Simulation summary

Na4BaAs2 [R-3m]
functional: SG4
bulk modulus B0: 28 GPa

CoPt2Pd [P4/mmm]
functional: GGA-PBEsol
bulk modulus B0: 249 GPa

BaNi2Cu3 [P6/mmm]
functional: PET-OMat-S (machine-learned potential)
bulk modulus B0: 87 GPa

NaAsSe2 [R3m]
functional: GGA-PBEsol
bulk modulus B0: 45 GPa